{"compound": "HfZrO4", "space_group": "Pc", "system": "La_Zr-La_Zr associate, polar orthorhombic phase, Hf and Zr in alternate (001) planes, charge -1, spin 1/2, about C1 symmetry, nucleus: Zr with 7 O at 2.02 to 2.28 Å, 2.12 Å from the atom with the most spin", "method": "PBEsol on HSE06 geometries", "remark": "this charge is never the stable one", "quadrupolar coupling constant of ⁹¹Zr [MHz]": 40.2, "integrated spin magnetization in the atom's Voronoi volume [electrons]": -0.009}
{"compound": "monoclinic ZrO2", "space_group": "P2_1/c", "system": "N_O-N_O associate, charge +3, spin 1/2, on the O site with 3 Zr at a mean 2.09 Å and the O site with 3 Zr at a mean 2.09 Å, about C1 symmetry, nucleus: Zr with 6 O at 2.04 to 2.26 Å and 1 N at 2.49 Å, 2.49 Å from the atom with the most spin", "method": "hybrid DFT (HSE06)", "quadrupolar coupling constant of ⁹¹Zr [MHz]": -53.5, "EFG asymmetry (Vxx − Vyy)/Vzz": 0.43, "integrated spin magnetization in the atom's Voronoi volume [electrons]": 0.021, "s-projected spin magnetization within the atom's PAW sphere [electrons]": 0.003, "PAW-sphere p spin population of the atom [electrons]": 0.002, "d-projected spin magnetization within the atom's PAW sphere [electrons]": 0.011}